Q: What does DD-RSH-CAM give for the neutral V_{Sb} defect (site 2 of 2) in Cs4Sb2O5 (Cm) (44-atom cell) (remark: doubtful)?
A: The calculated widest DOS gap near the Fermi level EF is 2.512 eV.

Task: estimate the PBE0 result for the Pb_{Zn} defect in ZnGeO3 (Pnma) (1 in 8).
Answer: calculated widest DOS gap near the Fermi level EF 2.660 eV and calculated E_gap (HOMO-LUMO) 2.660 eV

Task: estimate the HSE06 hybrid DFT result for the neutral V_{Sr} defect (site 2 of 2) in NaSr2LaS4 (P2/m) (32-atom cell).
Answer: calculated widest DOS gap near the Fermi level EF 1.803 eV, calculated E_gap (HOMO-LUMO) 0.415 eV, net spin magnetic moment per cell 2 Bohr magnetons and highest spin moment of any atom 0.417 Bohr magnetons

Task: estimate the HSE06 hybrid DFT result for the neutral O_{i} defect in Ti3GeO8 (P2) (24-atom cell).
Answer: calculated widest DOS gap near the Fermi level EF 3.866 eV and calculated E_gap (HOMO-LUMO) 3.866 eV

Q: What does r2SCAN meta-GGA give for the Cu_{Ge} defect (site 2 of 3) in wollastonite-type CaGeO3 (1 in 6)?
A: The calculated widest DOS gap near the Fermi level EF is 2.737 eV and the calculated E_gap (HOMO-LUMO) is 0.937 eV.

Q: What does HSE06 hybrid DFT give for ScTlGeBr6 (P312)?
A: The calculated widest DOS gap near the Fermi level EF is 3.592 eV and the calculated E_gap (HOMO-LUMO) is 3.592 eV.

Q: What does HSE06 hybrid DFT give for a free-standing 2D crystal of Co2TeO3Cl2?
A: The calculated widest DOS gap near the Fermi level EF is 2.991 eV, the calculated E_gap (HOMO-LUMO) is 2.991 eV and the highest spin moment of any atom is 2.684 Bohr magnetons.

Q: What does GW (G₀W₀@r²SCAN) give for GeS2 (Pc)?
A: The calculated widest DOS gap near the Fermi level EF is 4.304 eV and the calculated E_gap (HOMO-LUMO) is 4.304 eV.
In the lab, GeS2 (phase not stated) shows a band gap of 3.4 eV.